First-principles data

Task: estimate the DD-RSH-CAM result for the Ta interstitial in monoclinic As2Se3.
Answer: nearest-neighbour Ta–Se distance, charge state +4 2.43 Å, nearest-neighbour Ta–Se distance, charge state +3 2.50 Å, nearest-neighbour Ta–Se distance, charge state +1 2.42 Å, nearest-neighbour Ta–Se distance, charge state -1 2.47 Å and nearest-neighbour Ta–Se distance, charge state -2 2.50 Å